Calculated properties

According to r2SCAN meta-GGA, Ba₂Au₄GeSi₃ (P4̄m2, no. 115) has a mean Bader charge (Ba) of 1.30 e, a mean Bader charge (Au) of -0.90 e, a mean Bader charge (Ge) of 0.18 e and a mean Bader charge (Si) of 0.27 e.
According to r2SCAN meta-GGA, BaCa₂Zn₃ (P4/mmm, no. 123) has a mean Bader charge (Ba) of 1.01 e, a mean Bader charge (Ca) of 1.29 e and a mean Bader charge (Zn) of -1.20 e.
At the r2SCAN meta-GGA level, Ru₂PdAl₃ (Cmmm, no. 65) shows a mean Bader charge (Ru) of -2.28 e, a mean Bader charge (Pd) of -1.53 e and a mean Bader charge (Al) of 2.03 e.
At the r2SCAN+rVV10 level, LaAgTeS (R3̄m, no. 166) shows a mean Bader charge (Ag) of 0.19 e, a mean Bader charge (La) of 1.86 e, a mean Bader charge (Te) of -0.80 e and a mean Bader charge (S) of -1.25 e.
At the r2SCAN+U+rVV10 level, Rb₂MoBr₅Cl (Fmm2, no. 42) shows a mean Bader charge (Rb) of 0.87 e, a mean Bader charge (Mo) of 1.78 e, a mean Bader charge (Br) of -0.58 e and a mean Bader charge (Cl) of -0.61 e.
At the r2SCAN meta-GGA level, Li₄DyY₃S₈ (R3̄m, no. 166) shows a mean Bader charge (Li) of 0.91 e, a mean Bader charge (Dy) of 1.95 e, a mean Bader charge (Y) of 2.02 e and a mean Bader charge (S) of -1.46 e.
At the r2SCAN meta-GGA level, Ti₄NbN₂ (R3̄m, no. 166) shows a mean Bader charge (Ti) of 1.14 e, a mean Bader charge (Nb) of -0.73 e and a mean Bader charge (N) of -1.92 e.
According to r2SCAN meta-GGA, YFeB₁₄ (Imma, no. 74) has a mean Bader charge (Y) of 1.81 e, a mean Bader charge (Fe) of 0.87 e and a mean Bader charge (B) of -0.19 e.
According to r2SCAN meta-GGA, La2Zn2InGa (P3m1) has a mean Bader charge (La) of 1.39 e, a mean Bader charge (Zn) of -0.54 e, a mean Bader charge (In) of -0.82 e and a mean Bader charge (Ga) of -0.88 e.
At the r2SCAN+rVV10 level, Cs₂TiCu₂Po₄ (C222, no. 21) shows a mean Bader charge (Cs) of 0.74 e, a mean Bader charge (Ti) of 1.39 e, a mean Bader charge (Cu) of 0.08 e and a mean Bader charge (Po) of -0.76 e.
At the r2SCAN meta-GGA level, YCuAl (P6̄2m, no. 189) shows a mean Bader charge (Y) of 1.58 e, a mean Bader charge (Cu) of -1.82 e and a mean Bader charge (Al) of 0.24 e.
At the r2SCAN+U level, AcCrUO₆ (P3̄1c, no. 163) shows a mean Bader charge (Cr) of 1.87 e, a mean Bader charge (Ac) of 2.41 e, a mean Bader charge (U) of 2.98 e and a mean Bader charge (O) of -1.21 e.
At the r2SCAN meta-GGA level, Ba₃Pd₄Zn₂In₂ (P3̄m1, no. 164) shows a mean Bader charge (Ba) of 1.23 e, a mean Bader charge (Pd) of -1.04 e, a mean Bader charge (Zn) of -0.13 e and a mean Bader charge (In) of 0.37 e.
At the r2SCAN meta-GGA level, Sr₂Ni₃Ge₂ (Pmma, no. 51) shows a mean Bader charge (Sr) of 1.29 e, a mean Bader charge (Ni) of -0.37 e and a mean Bader charge (Ge) of -0.74 e.
According to r2SCAN meta-GGA, Li₄FeNbPo₂O₁₂ (P1, no. 1) has a mean Bader charge (Li) of 0.90 e, a mean Bader charge (Fe) of 1.93 e, a mean Bader charge (Nb) of 2.91 e, a mean Bader charge (Po) of 2.98 e and a mean Bader charge (O) of -1.20 e.
At the r2SCAN+rVV10 level, CH5N7O3 (C2/c) shows a mean Bader charge (C) of 1.79 e, a mean Bader charge (H) of 0.50 e, a mean Bader charge (O) of -0.58 e and a mean Bader charge (N) of -0.37 e.